Calculated properties

Within PBE0-D3(BJ), gaseous SbH2(NCO) is found to have a r(Sb-H) between the central atom and the ligand of 1.711 Å, a r(Sb-N) between the central atom and the ligand of 2.031 Å, an IAO charge on the central Sb of 0.67 e and a Bader charge of the central Sb atom of 1.30 e.
gaseous SbHCl2⁺ (doublet, rearranged, cation of: dichlorohydridoantimony) was studied in ωB97X-D3(BJ), where its antimony–hydrogen distance equals 3.122 Å and its d_min(Sb–Cl) equals 2.259 Å.
Within ωB97X-D3(BJ), gaseous SbH2(SH)⁻ (doublet, anion of: dihydrido(sulfanyl)antimony) is found to have a Sb(center)–H(ligand) distance of 1.705 Å, an antimony–sulfur distance of 2.940 Å, an angle subtended at Sb by two H atoms of 92 degrees, a smallest angle subtended at antimony by its hydrogen and sulfur neighbours of 85 degrees and a largest angle subtended at Sb by H and S of 88 degrees.
Within ωB97X-D3(BJ), gaseous SbH2Br⁻ (doublet, anion of: bromodihydridoantimony) is found to have a Sb(center)–H(ligand) distance of 1.705 Å, an antimony–bromine distance of 3.092 Å, a smallest angle subtended at antimony by its bromine and hydrogen neighbours of 86 degrees, a largest angle subtended at Sb by Br and H of 87 degrees and an angle subtended at Sb by two H atoms of 92 degrees.